DFT results

Within DFT-r2SCAN, an O atom (bonded to 1 In and 2 Zn; 3.31 Å from the defect) at an O vacancy (charge 0; the missing O was bonded to 1 In, 2 Ga and 1 Zn; nearest metals Ga at 1.7 Å, Zn at 1.8 Å, In at 2.4 Å, Ga at 2.5 Å and Ga at 3.4 Å) in a-InGaZnO4 (low density, 5.53 g/cc) (remark: such values missed their lab check; a learned potential made the glass) is found to have a ¹⁷O C_Q of 4.93 MHz and an EFG tensor asymmetry of 0.29.